crystal & symmetry & case & method & remark & highest zone-center phonon frequency [cm⁻¹] \\
\hline
Bi$_6$La$_3$SbAs$_2$ & No. 12 & (010) in-plane biaxial strain of +1% & r²SCAN & without LO-TO splitting & 136 \\
AlRuTi$_4$N$_2$ & No. 187 & - & GGA-PBEsol & without LO-TO splitting & 598 \\
PbSrF$_6$ & No. 148 & - & GGA-PBEsol & without LO-TO splitting & 541 \\
Ga$_2$PdLaSi & No. 107 & - & r²SCAN & without LO-TO splitting & 324 \\
Ga$_2$Al$_3$PAs$_4$ & No. 44 & - & GFN1-xTB (tight binding) & without LO-TO splitting & 383 \\
MoV$_2$HfO$_6$ & No. 146 & - & r²SCAN & doubtful; without LO-TO splitting & 676 \\
SnSSe & No. 11 & - & rVV10 & without LO-TO splitting & 281 \\
ordered Ba0.5Ca0.5C2N2S2 & C2, #5 & - & PET-OMAD-S (machine-learned potential) & without LO-TO splitting & 2055 \\
TiScN & No. 187 & lattice parameters set to ScZrN values & HSE & without LO-TO splitting & 554 \\
AlTi$_2$N & No. 194 & uniaxial [1$\bar{1}$00] strain of +2% & GGA-PBEsol & without LO-TO splitting & 618 \\
Ga$_3$InP$_2$Sb$_2$ & No. 115 & (001) in-plane biaxial strain of -1% & HSE & without LO-TO splitting & 338 \\
AlSc$_6$N$_7$ & No. 71 & (001) in-plane biaxial strain of +1.6% & r²SCAN & without LO-TO splitting & 699 \\